Simulation summary

SnIn3Sr2 (#8) was studied in DFT-r2SCAN, where its PDOS(EF) of strontium 4d orbitals per eV per atom of Sr equals 0.39, its PDOS(EF) of indium 5s orbitals per eV per atom of In equals 0.070, its PDOS(EF) of indium 5p orbitals per eV per atom of In equals 0.26, its PDOS(EF) of tin 5s orbitals per eV per atom of Sn equals 0.066 and its PDOS(EF) of tin 5p orbitals per eV per atom of Sn equals 0.28. Ru2Rh6Pt (C2/m) was studied in DFT-r2SCAN, where its minimum ruthenium–rhodium bond distance d_min equals 2.65 Å and its minimum rhodium–platinum bond distance d_min equals 2.69 Å. CsAgOsCl6 (C2) was studied in r²SCAN+rVV10 shifted to the HSE06 gap, where its n(0) equals 1.89, its high-frequency relative permittivity equals 3.59, its real refractive index (589 nm) equals 2.14, its long-wavelength birefringence equals 0.132, its birefringence at a wavelength of 589 nm equals 0.610 and its threshold energy for direct absorption of 1 per micrometer equals 1.59 eV. Within r²SCAN+U+rVV10, MnLi4Br6F (#216) is found to have an interband ε2 at 0.5 eV of 6.2, an interband ε2 at 0.75 eV of 2.7, an interband ε2 at 1 eV of 4.4, an interband ε2 at 1.25 eV of 2.0, an interband ε2 at 1.5 eV of 0.15 and an interband ε2 at 2 eV of 0.29. RhMn3Ti4 (#47) was studied in DFT-r2SCAN, where its free-carrier plasma frequency equals 4.25 eV, its Fermi velocity vF (rms) equals 3.98 ×10⁵ m/s, its ρλ equals 12.4 ×10⁻¹⁶ Ω m², its ħω_p,min equals 3.85 eV, its maximum plasma frequency equals 4.64 eV and its resistivity scaling figure of merit ρλ for the best axis equals 9.85 ×10⁻¹⁶ Ω m². Within DFT-r2SCAN, PtRhCoFe (#119) is found to have a volume dependence of the magnetic moment, ∂ln m/∂ln V of 0.47 and a bulk modulus of 206 GPa. Within DFT-r2SCAN, SnPdRhMn (#119) is found to have a theoretical bandgap of 0.00 eV. BiAuPd2 (#225) was studied in DFT-r2SCAN, where its average volume per atom equals 18.2 Å^3/atom. Pt9Hf2Sb (#123) was studied in DFT-r2SCAN, where its optical dielectric constant (real part, 633 nm) equals 17 and its optical dielectric constant (imaginary part, 633 nm) equals 31. Na2PuSbSe4 (P2/m) was studied in r²SCAN+rVV10, where its heat of formation equals -1.24 eV per atom. Within DFT-r2SCAN, CoU2S5 (C2/c) is found to have a minimum cobalt–sulfur bond distance d_min of 2.34 Å and a minimum uranium–sulfur bond distance d_min of 2.67 Å. RuNiTi4 (#123) was studied in DFT-r2SCAN, where its unscreened Drude plasma frequency ħω_p equals 4.05 eV, its unscreened plasma energy (minimum over polarisation directions) equals 3.02 eV, its lowest plasmon excitation energy equals 11.52 eV, its percentage of solar radiation absorbed by an opaque slab equals 41 %, its visible transmittance T_vis at a film thickness of 10 nm equals 16 % and its spectral width of the indefinite-permittivity range equals 0.00 eV.